{"compound": "La2IrAg", "space_group": "P21/m", "method": "r2SCAN", "EFG V_zz (Ag) [×10²¹ V/m²]": 6.81, "η of the EFG at Ag": 0.37}
{"compound": "Sr2CaZn3", "space_group": "#123", "method": "r2SCAN", "EFG V_zz (Sr) [×10²¹ V/m²]": -0.93, "η of the EFG at Sr": 0.00, "modulus of the strontium nuclear quadrupole coupling e²Qq/h [MHz]": 6.84, "highest NQR transition frequency for Sr [MHz]": 1.14, "EFG V_zz (Ca) [×10²¹ V/m²]": 1.10, "η of the EFG at Ca": 0.00}
{"compound": "RaCaMgP2", "space_group": "Cmc21", "method": "r2SCAN+rVV10", "EFG V_zz (Mg) [×10²¹ V/m²]": 0.94, "η of the EFG at Mg": 1, "modulus of the magnesium nuclear quadrupole coupling e²Qq/h [MHz]": 4.53, "highest NQR transition frequency for Mg [MHz]": 1.20}
{"compound": "YMnB", "space_group": "#129", "method": "r2SCAN+rVV10", "EFG V_zz (Y) [×10²¹ V/m²]": -7.41, "η of the EFG at Y": 0.00, "EFG V_zz (Mn) [×10²¹ V/m²]": 4.63, "η of the EFG at Mn": 0.00, "modulus of the manganese nuclear quadrupole coupling e²Qq/h [MHz]": 37.0, "highest NQR transition frequency for Mn [MHz]": 11.1}
{"compound": "AgSbTeO6", "space_group": "#163", "method": "r2SCAN", "EFG V_zz (Te) [×10²¹ V/m²]": 4.82, "η of the EFG at Te": 0.00, "EFG V_zz (O) [×10²¹ V/m²]": -11.1, "η of the EFG at O": 0.92, "modulus of the oxygen nuclear quadrupole coupling e²Qq/h [MHz]": 6.85, "highest NQR transition frequency for O [MHz]": 1.84}
{"compound": "Ca2Pt3Al4Ge", "space_group": "#115", "method": "r2SCAN", "EFG V_zz (Ca) [×10²¹ V/m²]": 1.58, "η of the EFG at Ca": 0.54, "modulus of the calcium nuclear quadrupole coupling e²Qq/h [MHz]": 1.56, "highest NQR transition frequency for Ca [MHz]": 0.324, "EFG V_zz (Ge) [×10²¹ V/m²]": -12.6, "η of the EFG at Ge": 0.00}
{"compound": "Mn3TeS8", "space_group": "R-3m", "method": "r2SCAN+rVV10", "EFG V_zz (Mn) [×10²¹ V/m²]": -0.94, "η of the EFG at Mn": 0.21, "modulus of the manganese nuclear quadrupole coupling e²Qq/h [MHz]": 7.46, "highest NQR transition frequency for Mn [MHz]": 2.22, "EFG V_zz (Te) [×10²¹ V/m²]": -0.28, "η of the EFG at Te": 0.02}
{"compound": "Sc4PdPt5", "space_group": "#12", "method": "r2SCAN", "EFG V_zz (Pd) [×10²¹ V/m²]": 7.94, "η of the EFG at Pd": 0.70, "modulus of the palladium nuclear quadrupole coupling e²Qq/h [MHz]": 127, "highest NQR transition frequency for Pd [MHz]": 35.2}